Simulation summary

* In2SrSi2 (No. 139): PET-OMat-S (machine-learned potential) E_f -0.09 eV per atom
* SiZr2TiO8 (No. 82): r2SCAN calculated direct band gap 3.875 eV